First-principles data

| formula | case | theory | remark | result |
|---|---|---|---|---|
| GeSe(100) with an AlAs(110) overlayer | - | r2SCAN+rVV10 | - | ideal work of separation (W_sep) 0.36 J m-2; minimum distance across the interface d_min 2.67 Å; interface dipole (ID) 0.31 eV |
| Pd(001) contact on GaAs(001) with Ga replaced by Zn at the interface | 0.78×10¹⁴ per cm² | r²SCAN | the reference site may not be converged; an idealized interface; this method failed its lab check on Si and Ge | interface segregation energy with respect to a bulk-like site in GaAs -0.38 eV |
| Sb2Te2Se on SnS2 | - | HSE06 with r2SCAN's spin-orbit shift | - | computed Eg(bottom layer) 2.457 eV; computed Eg(top layer) 0.762 eV |
| β-Ga2O3(001) with an Ag3Sn overlayer | - | r²SCAN | - | interface energy per unit area 1.36 J m-2 |
| Ni4B3 on β-Ga2O3(100) | - | r²SCAN | - | interface energy per unit area 2.09 J m-2 |
| AlP(110) with a cubic SrZrO3(100) overlayer | - | r2SCAN+rVV10 | - | ideal work of separation (W_sep) 1.24 J m-2; minimum distance across the interface d_min 1.74 Å; interface dipole (ID) -1.91 eV |
| Si(001) with a GdSi overlayer, with interfacial Te | - | r2SCAN with HSE06 band edges | this method failed its lab check; 4f levels left out | n-SBH 0.36 eV; p-SBH 0.76 eV |
| crystalline Pt3Ir on amorphous Al2O3 with 2 O/nm² between them | - | r²SCAN | a learned potential made the glass | work function Φ of the detached electrode 6.091 eV; unrelaxed work of adhesion 1.574 J m-2 |
| largely disordered AgY/amorphous Al2O3 | - | r²SCAN | a learned potential made the glass; this method failed its lab check | metal gate effective work function 3.240 eV |
| BaTixGe1−xO3 (x = 0.25)/LaScO3 heterostructure on a (001) BaTi0.25Ge0.75O3 substrate | - | a dielectric-dependent hybrid with spin–orbit coupling | this method failed a lab check: barrier for electrons | CBO (second layer − the first layer) 3.161 eV |
| GaAs(001) with a ScAl3 overlayer | - | r2SCAN with HSE06 band edges | this method failed its lab check | n-SBH 0.56 eV; p-SBH 0.66 eV |
| AgAuF4(112) with a NiGe(101) overlayer | - | r2SCAN+rVV10 | this method failed a lab check: work of separation | ideal work of separation (W_sep) 2.16 J m-2 |
| AlGaN2(10-10) with a CuGa2 overlayer | - | r²SCAN | - | interface energy per unit area 1.31 J m-2 |
| amorphous Hf0.6Ta0.4O2.2 on 4H-SiC | - | dielectric-dependent PBE0 | a learned potential made the glass | computed band gap of the dielectric 5.910 eV |
| Ga2AsP(110) with a Sn overlayer | - | r2SCAN with HSE06 band edges | this method failed a lab check: a barrier's change between two contacts on one III–V crystal; this method failed a lab check: a barrier's change between two nitrides or other such compounds on Si or Ge | n-SBH 1.08 eV; p-SBH 0.72 eV |
| CaCN2(01-12) on a CaTiO3(010) substrate | - | r2SCAN+rVV10 with HSE06 band edges | - | VBO (film − the substrate) 1.09 eV; CBO (film − the substrate) 2.02 eV |
| F-terminated diamond(110) with a ScCo overlayer | - | r2SCAN with HSE06 band edges | this method failed its lab check | n-SBH 3.24 eV; p-SBH 2.06 eV |
| R-3m RbTbS2(10-14) on F-43m AlSb(110) | - | r2SCAN+rVV10 with HSE06 band edges | 4f levels left out | VBO (film − the substrate) -1.60 eV; CBO (film − the substrate) -0.02 eV |
| Hg3S2Cl2(100) with a LaBi(100) overlayer | - | r2SCAN+rVV10 | this method failed a lab check: work of separation | ideal work of separation (W_sep) 1.26 J m-2 |
| interface between amorphous Sn0.8Ga0.2O1.9 and GaN | - | r²SCAN | a learned potential made the glass | density of the dielectric 5.925 g/cm^3; ε_inf (insulator) 3.996 |
| Si impurity at the Ga site of the ZrB2(0001)/GaN(0001) heterointerface | 2.85×10¹⁴ per cm² | r²SCAN | the reference site may not be converged; a lone dopant may differ; an idealized interface; this method failed its lab check on Si and Ge | interface segregation energy with respect to a bulk-like site in GaN -1.34 eV |
| Y2BiO2(103) with an Au(111) overlayer | - | r2SCAN+rVV10 | - | ideal work of separation (W_sep) 1.45 J m-2; minimum distance across the interface d_min 2.53 Å; contact potential difference (CPD) 1.51 eV |
| SiGe(001) with a ScPd2Ga overlayer | - | r²SCAN | - | interface energy per unit area 0.31 J m-2 |
| CoGe(100)/BaBiO3(111) | - | r2SCAN+rVV10 with HSE06 band edges | this method failed a lab check: a barrier's change between two metals on one substrate | n-SBH -0.07 eV; p-SBH 0.66 eV |
| ZnCl2(100) with a TiGe2(111) overlayer | - | r2SCAN+rVV10 | this method failed a lab check: work of separation | ideal work of separation (W_sep) 0.50 J m-2 |
| V2C(110) with a TbHg(110) overlayer | - | r2SCAN+rVV10 | - | ideal work of separation (W_sep) 3.49 J m-2; minimum distance across the interface d_min 2.43 Å; contact potential difference (CPD) 0.33 eV |
| CoSi2(110) contact to single-layer WSi2N4 | - | r2SCAN+rVV10 with HSE06 band edges | this method failed a lab check: a barrier's change between two contacts, against spectra | n-SBH 1.772 eV; p-SBH 0.922 eV |
| TiCu2Al on Si(110) | - | r2SCAN with HSE06 band edges | this method failed its lab check | n-SBH 0.39 eV; p-SBH 0.73 eV |
| orthorhombic perovskite-type CaZrO3(001) with a Pd(001) overlayer | - | r2SCAN+rVV10 | - | interfacial spacing d 1.92 Å |
| PtSi on β-Ga2O3(100) | - | r2SCAN with HSE06 band edges | this method failed its lab check | n-SBH 0.53 eV; p-SBH 3.65 eV |
| rhombohedral trifluoride-type AlF3(01−12) with an Au(111) overlayer | - | r2SCAN+rVV10 with HSE06 band edges | - | n-SBH 2.33 eV |
| SrS(100) on a SiO2(001) (I-42d) substrate | - | r2SCAN+rVV10 with HSE06 band edges | - | VBO (film − the substrate) 3.07 eV; CBO (film − the substrate) -1.34 eV |